First-principles data

Calculations on CaZnSi (P63/mmc, #194) with r2SCAN yield a size of the Zn NMR quadrupolar coupling C_Q of 35.5 MHz, a position of the highest-frequency peak in the zinc NQR spectrum of 10.7 MHz, an EFG tensor eigenvalue V_zz for Si of -0.06 ×10²¹ V/m² and an asymmetry parameter η of the Si EFG tensor of 0.00.